First-principles data

When the aqueous cleavage of the Si-O bond of Si(CH3)3-OSiH3 (a cluster model of a low-k organosilicate) by water (helped by acetic acid) (with 3 extra water molecules treated explicitly, 1 mol L⁻¹ etchant, direct pathway involving no adduct) is calculated with ωB97M-V/SMD//B3LYP-D4 (remark: this method missed its lab check), the Gibbs energy of the reactant complex relative to the separated reactants (25 °C) is 22.4 kJ/mol, the Gibbs energy of the transition state relative to the separated reactants (Si-O forms, Si-O breaks and H transfer, 25 °C) is 101.2 kJ/mol and the Gibbs energy of the product complex relative to the separated reactants (25 °C) is 35.6 kJ/mol.
We ran ωB97M-V/SMD//B3LYP-D4 with no outer waters on [SbF(OH)3]⁻ + HF = [SbF2(OH)2]⁻ + H2O (aqueous) (remark: not checked against measurements, and ωB97M-V/SMD's mean absolute error on binding constants is 8.1 log units) and found that its log10 of the equilibrium constant at 25 °C is 10.0 and its standard Gibbs energy of reaction at 25 °C is -56.9 kJ/mol.
We ran PBEsol (partly with r²SCAN force constants) + T-matrix and Boltzmann transport on interstitial As in wurtzite AlN (P63mc) (charge -1, no free-carrier scattering, 1e20 defects/cm³, averaged over directions) (remark: the same calculation in r2SCAN missed its lab check on dopants that give free carriers; the defect's scattering is probably a little low; rough, as an atom is too loosely held to be harmonic) and found that its lattice thermal conductivity at 300 K (free paths limited by boundaries to 20 nm) is 22.6 W/(m K), its lattice thermal conductivity at 300 K (free paths limited by boundaries to 100 nm) is 38.7 W/(m K) and its lattice thermal conductivity at 300 K (free paths limited by boundaries to 1000 nm) is 50.1 W/(m K).
We ran ωB97M-V//r²SCAN+rVV10 on the reaction O-SiMe3* + SiH(NMe2)3 → O-SiH(NMe2)2* + SiMe3(NMe2) (inhibitor's displacement; following O-H* + SiMe3(NMe2) → O-SiMe3* + HNMe2; the grafted Si is bonded to one O of the surface) on low-cristobalite SiO2(101) with 4.9 single silanol groups per square nanometre (slab model with a 1.63 nm² lateral cell) (remark: not checked against measurements; a higher saddle may lie on the way) and found that its activation barrier (from the adsorbed state) is 2.40 eV, its transition-state energy (relative to the separated reactants) is 1.32 eV, its reverse barrier (from the adsorbed products) is 1.90 eV and its overall barrier (largest rise from any state to a later one, desorption included) is 2.40 eV.
When HBr on clean Si0.5Ge0.5(100)-p(2×2) with buckled dimers (coverage 0.82 × 10¹⁴ cm⁻², molecular state) is calculated with r²SCAN+rVV10 (remark: one random arrangement of the alloy; at best metastable, as a reacted form is lower in r2SCAN+rVV10), the net Bader charge on the adsorbate is -0.14 e and the vacuum level shift on adsorption is 0.21 eV.
When the reaction Al(CH3CH(CH2)CH3)(iPr-amd)* → Al(CH3CH(CH2)CH3)* + iPr-amd* on Al-terminated θ-CuAl2(001) (iPr-amd: N,N'-diisopropylacetamidinate) is calculated with harmonic transition-state theory on optB88-vdW//rev-vdW-DF2 (remark: the same calculation in rev-vdW-DF2 missed its lab check on barriers; the saddle has no imaginary mode on a rigid slab; DFT didn't follow the whole path), the log10 of the forward rate constant in s⁻¹ (200 °C) is 1.3, the log10 of the forward rate constant in s⁻¹ (300 °C) is 3.4, the log10 of the forward rate constant in s⁻¹ (400 °C) is 4.9 and the log10 of the backward rate constant in s⁻¹ (300 °C, per site at unit coverages) is 4.2.
When gaseous PH(CF3) (name: hydrido(trifluoromethyl)phosphorus) is calculated with ωB97M-V//ωB97X-D3(BJ), the change in the cation's energy on relaxing from the neutral's geometry (the cation is rearranged) is -1.99 eV and the change in the anion's energy on relaxing from the neutral's geometry is -0.14 eV.
We ran rev-vdW-DF2 with spin-orbit coupling on a 3-layer stack of MoSi2N4 in AbBcBbA CaAbAaC AcCbCcA stacking (stacking order: bottom → top, anions: uppercase) (remark: not checked against measurements) and found that its share of the conduction band minimum on layer 2 from the bottom is 0.00 % and its share of the conduction band minimum on layer 3 from the bottom is 0.00 %.
When phosphorus hopping between interstitial positions in cubic aluminium arsenide (path: the lowest for long-range travel, charge -1) is calculated with PBEsol (remark: not checked against measurements), the lowest principal value of the saddle's elastic dipole less the ground state's orientation average (positive if it expands the crystal) is -6.5 eV, the middle principal value of the saddle's elastic dipole less the ground state's orientation average (positive if it expands the crystal) is -4.2 eV and the highest principal value of the saddle's elastic dipole less the ground state's orientation average (positive if it expands the crystal) is 9.4 eV.
We ran LAK on r²SCAN geometries on an In atom (bonded to 5 O at 2.04 to 2.23 Å) in amorphous In-Ga-Zn oxide (In:Ga:Zn = 4:1:1) (defect-free, quenched sample 4) (remark: such values missed their lab check, which had only other elements; a learned potential made the glass) and found that its quadrupole coupling C_Q of ¹¹⁵In is -207 MHz.
When an O atom (bonded to 2 Si at 1.64 to 1.65 Å with an angle of 127°; 5.4 Å into the amorphous SiO2 from the interface) in a stack of SiO2/4H-SiC(1-100) stack is calculated with r²SCAN ΔSCF on HSE06 geometries (remark: atoms' shifts narrowly missed their lab check; one small model of the interface), the core-level O 1s binding-energy shift (relative to the mean line inside the amorphous SiO2) is -0.07 eV.
When the reaction Ti* + 2 BF3(g) → [2 B in Ti's place, with 2 F adsorbed]* + TiF4(g) at a top Ti atom (originally bonded to 5 O) on clean anatase TiO2(101) (periodic surface cell, 1.55 nm² in area) is calculated with rev-vdW-DF2//r²SCAN+rVV10 (remark: not checked against measurements), the reaction energy of the conversion is -0.54 eV.
When an O vacancy with 2 N in place of 2 O beside it near the interface of amorphous HfO2 on amorphous InGa3Zn2O8 (0.7 Å into the amorphous InGa3Zn2O8 from interface 1) is calculated with r²SCAN (remark: one site in one model; one charge is only metastable; the glass itself may hold the carrier; the same calculation in HSE06 missed its lab check), the transition level above valence band of amorphous InGa3Zn2O8 (-1/-2) is 1.92 eV.
When gaseous NHCl2⁻ (doublet, in loosely held pieces, anion of: dichloroamine) is calculated with ωB97X-D3(BJ), the harmonic wavenumber (mode 1 of 6 in ascending order) is 82 cm-1, the harmonic wavenumber (mode 2 of 6 in ascending order) is 225 cm-1, the harmonic wavenumber (mode 3 of 6 in ascending order) is 556 cm-1, the harmonic wavenumber (mode 4 of 6 in ascending order) is 767 cm-1, the harmonic wavenumber (mode 5 of 6 in ascending order) is 1408 cm-1 and the harmonic wavenumber (mode 6 of 6 in ascending order) is 2976 cm-1.
When the reaction Ti(N(CH3)2)3(Cp)* → Ti(cyclo[CCHCHCHCH])(N(CH3)2)3* + H* on N/Ti-terminated TiN(100) is calculated with harmonic transition-state theory on RPBE//rev-vdW-DF2 (remark: the reactant is unbound in this method, so this means little), the log10 of the forward rate constant in s⁻¹ (200 °C) is -8.8, the log10 of the forward rate constant in s⁻¹ (300 °C) is -5.4 and the log10 of the forward rate constant in s⁻¹ (400 °C) is -2.9.
When Al self-diffusion along the Σ3 (111)[1-10] symmetric tilt grain boundary in fcc Al is calculated with PBEsol (remark: the same calculation in r2SCAN missed its lab check), the migration barrier of the Al vacancy (along [1-10]) is 0.59 eV, the migration barrier of the Al vacancy (along [11-2]) is 0.59 eV, the migration barrier of the Al self-interstitial (along [1-10]) is 0.11 eV and the migration barrier of the Al self-interstitial (along [11-2]) is 0.11 eV.
We ran DD-PBE0 on HSE06 geometries on a vacancy of C next to interstitial H in C (Fd-3m) (charge -2, spin 1/2, about Cs symmetry, nucleus: C with 4 C at 1.51 to 1.56 Å, 1.51 Å from the atom with the most spin, mean of 2 alike) and found that its isotropic ¹³C hyperfine coupling a is -7.24 MHz, its axial ¹³C hyperfine coupling b (A∥ = a + 2b) is 1.83 MHz and its net spin on the atom (in its Voronoi cell) is 0.008 electrons.
We ran PBEsol on Ta-substituted orthorhombic Pca2_1 ZrO2 (Ta on 12.5% of cation sites) compensated by vacancies on 3.12% of cation sites (fully relaxed, one Zr27Ta4O64 special quasirandom structure (SQS), single-domain, x_1 along the long axis and x_3 along P, with P referenced to fluorite) (remark: not checked against measurements) and found that its elastic constant C44 is 73 GPa, its elastic constant C55 is 79 GPa and its elastic constant C66 is 113 GPa.
We ran HISS on an O vacancy near the interface of amorphous HfO2 on amorphous In3GaZn2O8 (5.5 Å into the amorphous HfO2 from interface 2, at a site bonded to 3 Hf) (remark: one site in one model; one charge is only metastable; not converged with the cell's size; a lower structure may be missing; the same calculation in HSE06 missed its lab check) and found that its transition level above valence band of amorphous In3GaZn2O8 (+2/0) is 4.79 eV.
When CH3O* → CH3* + O* on the Mo/N-terminated β-Mo2N(001) surface is calculated with rev-vdW-DF2 (remark: this method missed its lab check), the activation barrier from the adsorbed reactant is 1.31 eV.
When the gas-phase dissociative ionization e⁻ + IrCp(C2H4)2 → Ir(C2H4)2⁺ + Cp + 2 e⁻ is calculated with ωB97M-V//ωB97X-D3(BJ) (remark: not checked against measurements; a ground state's spin is unsure), the thermochemical threshold energy at 0 K is 11.31 eV.
We ran LAK on r²SCAN geometries on an In atom (neighbours O at 2.07, 2.16, 2.21 and 2.21 Å; nearest metal In at 3.08 Å; 1.99 Å from the defect) with the most spin in its sphere at an O vacancy (charge +1; the missing O was bonded to 3 In and 1 Ga; nearest metals In at 2.0 Å, In at 2.1 Å, In at 2.4 Å, Ga at 2.4 Å and Ga at 2.9 Å) in non-crystalline InGaZnO4 (remark: a learned potential made the glass; this form is never the stable one in HSE06) and found that its net s spin on the atom (in its PAW sphere) is 0.152 electrons, its net p spin on the atom (in its PAW sphere) is 0.103 electrons and its net d spin on the atom (in its PAW sphere) is 0.001 electrons.
When the reaction O-H* + Hf(NMe2)4 → O-Hf(NMe2)3* + HNMe2 (Hf(NMe2)4 = tetrakis(dimethylamido)hafnium) at a full inhibitor layer of aniline (bound by aniline + OH* → C6H6N* + H2O; 4.5 per nm²), less one molecule per cell, on a-Al2O3 (7.2 OH/nm²) (1.11 nm² of surface per supercell) is calculated with HSE06-D3(BJ)//r²SCAN+rVV10 (remark: not checked against measurements; from a constrained structure, not a true saddle; one patch of a glass that a learned potential made; the slab has a lower form), the transition-state energy (relative to the separated reactants) is 3.71 eV and the activation barrier (from the adsorbed state) is 4.55 eV.
When gaseous TaMeCl3 (name: trichloro(methyl)tantalum) is calculated with ωB97M-V//ωB97X-D3(BJ), the change in the cation's energy on relaxing from the neutral's geometry is -0.49 eV.
We ran HSE06 on r²SCAN+rVV10 geometries on Ca-doped monoclinic ZrO2 (P21/c) with Ca on 3.12% of cation sites and charge-compensating vacancies on 1.56% of O sites (epitaxially strained to the (111) plane of the polar phase at +1% biaxial strain, in its own lowest-energy orientation, single Zr31CaO63 SQS) (remark: not checked against measurements) and found that its energy relative to the polar Pca21 film is 25.6 meV per formula unit.
When a C atom (bonded to H and 2 C, and to 2 Mo of the surface; one of 2 alike) of intact adsorbed Mo(C6H6)2 on adsorbate-free Mo(110) (at a coverage of 0.89/nm²) is calculated with RPBE ΔSCF on r²SCAN+rVV10 geometries (remark: not checked against measurements; partly dissociated, with a bond stretched by over 18%; at best metastable, as a reacted form is lower), the core-level C 1s binding-energy shift (relative to C bonded to H, 2 C and Mo in gaseous Mo(C6H6)2, after adding the adsorbate-free surface's work function) is -1.19 eV.
We ran r²SCAN on rescaled PBEsol geometries on a free-standing 2.2 nm thick (111) film of cobalt metal (Fm-3m, No. 225) (11-layer slab) (remark: not checked against measurements) and found that its excess energy over the bulk crystal (0 K) is 0.144 eV/atom and its excess energy per nominal surface area (0 K) is 2.38 J/m².
When the F⁻ + C2H3F dissociation channel of the weakly bound gas-phase adduct CH2FCHF⁻ (parent molecule: 1,2-difluoroethyl radical) is calculated with ωB97M-V//ωB97X-D3(BJ) (remark: not checked against measurements), the dissociation energy at 0 K is 0.74 eV.
We ran B2GP-PLYP-D3(BJ)//ωB97X-D3(BJ) on the gas-phase dissociative ionization e⁻ + Mg(vinyl)2 → Mg(vinyl) + C2H3⁺ + 2 e⁻ (remark: not checked against measurements) and found that its thermochemical threshold energy at 0 K is 11.61 eV.
When Cu substituting for one Ti atom at a depth of 4.2 Å in Al-terminated γ-TiAl(110) (indices in the basis of the four-atom cell's lattice vectors) is calculated with r²SCAN+rVV10 on rescaled rev-vdW-DF2 geometries (remark: the same calculation in rev-vdW-DF2 missed its lab check on pure metals; the slab may have a lower magnetic state), the substitution energy (Cu taken from solid Cu, Ti returned to solid Ti) is 0.65 eV.
When a layer of adsorbed Zr atoms on Si-terminated ZrSi2(021) (c < a < b setting) (slab area 0.92 × 10⁻¹⁴ cm² per cell) is calculated with rev-vdW-DF2 (remark: not checked against measurements; the surface itself rearranges; at best metastable in rev-vdW-DF2; may be far too high, as forms that rebuild the surface were set aside), the mean formation energy per adsorbate (13.1 per nm², against Zr(s)) is -0.02 eV.
When the gas-phase dissociation COBr2 → CBr2 + O is calculated with CCSD(T)//ωB97X-D3(BJ) (remark: not checked against measurements), the bond dissociation energy at 0 K is 7.17 eV.